DFT results

According to evGW0@PBEsol, Cs5AuO2Te in P4/mmm has a theoretical energy gap of 2.4 eV.
At the GFN1-xTB (tight binding) level, In2Al2P3As in R3m ((0001)-plane biaxial strain: -1.5%) shows a V/N of 24 Å^3/atom.
At the r2SCAN+D3(BJ) level, CaThI6 in C2/m shows a V/N of 45 Å^3/atom.
According to SG4, Cu3C in P6_322 has a bulk elastic modulus of 150 GPa.
At the RPA@r2SCAN level, Cu2Ge in Fm-3m shows a ΔHf of 0.2 eV per atom.
According to HSE03, TiAu3 in Fmmm has a density of electronic states g(E) within roughly 0.4 eV on either side of the Fermi level of 0.588 states/eV per atom.
At the r2SCAN level, Ba3IrO6 in C2/m (remark: not the ground state) shows a ΔHf of -2.2 eV per atom.
At the PET-MAD-S 1.6 (machine-learned potential) level, Pb6S2SeTe3 in C2/m shows a lowest zone-center optical phonon frequency (negative if imaginary) of 19.86 cm^-1.